Calculated properties

MACE-MPA-0 (machine-learned potential) predicts that Mg₃Rh₄W [I4/mmm] has a shear modulus (Hill average) of 63.88 GPa, a Young's modulus (Hill average) of 167.1 GPa, an elastic constant C11 of 261.9 GPa, an elastic constant C12 of 71.81 GPa, an elastic constant C13 of 110.4 GPa and an elastic constant C33 of 197.9 GPa. HSE gives an iron substitutional on cadmium (Fe(Cd)) in zinc-blende cadmium(II) sulfide (1/16 substitution) a calculated gap between filled and empty levels of 1.108 eV, a net spin moment of the cell of 4 μB and a largest spin moment on one atom of 3.551 μB. GGA-PBEsol predicts that the (010) surface of MgHgS2 [Pna21] (12.2 Å film) has an electron affinity of 4.34 eV. r²SCAN predicts that a neutral interstitial nitrogen atom (Nᵢ) in C₇Hf₆Nb [R-3m] (supercell size: 42 atoms) has a largest shift of a host atom of 0.584 Å. r²SCAN predicts that a neutral Al vacancy (next to 6 Al, 2 Mo, 2 Nb and 2 Ti) in TiNbMoAl5 [P4/mmm] (32-atom cell) has a density of states within about 0.4 eV of the Fermi level of 0.506 states/eV per atom. optB88-vdW predicts that an antimony substitutional on sulfur (Sb(S)) (site 1 of 3) in α′-gallium sesquisulfide [Cc] (1/24 substitution) (remark: doubtful: it includes the strain energy of another functional's geometry) has a substitution energy of 2.58 eV. r²SCAN gives the (11-20) CrCsTe₂ surface [R-3m] (4.1-Å-thick slab) a mean distance to the nearest neighbour of 2.964 Å, a distance between the film's outermost nuclei of 3.276 Å and a shortest distance between two atoms of 2.652 Å. r2SCAN+D3(BJ) predicts that an arsenic substitutional on sulfur (As(S)) (site 2 of 6) in Cd₄Mg₃S₆Se [Cm] (1/12 substitution) has a net spin moment of the cell of 1 μB and a largest spin moment on one atom of 0.438 μB. HSE predicts that the (110) surface of WTiO4 [Pmc21] (7.2 Å film) (remark: doubtful: this k-mesh is coarse for a metal) has an ionization potential of 5.08 eV. GGA-PBEsol gives an aluminum substitutional on cadmium (Al(Cd)) in a sheet of cadmium(II) iodide (CdI₂) (1/12 substitution) a calculated widest gap near the Fermi level of 2.220 eV and a calculated gap between filled and empty levels of 0.000 eV. HSE predicts that the (111) surface of Na [Im-3m] (9.6 Å film) has a density of states within about 0.2 eV of the Fermi level of 0.483 states/eV per atom. PBEsol+DMFT gives the (10-10) Al₃Au₂Hf₃Rh surface [P-62m] (5.8-Å-thick slab) a largest lasting moment of a d shell in the paramagnet of 0.000 μB, a largest instantaneous moment of a d shell of 1.207 μB and a mass enhancement of the quasiparticles of 1.003.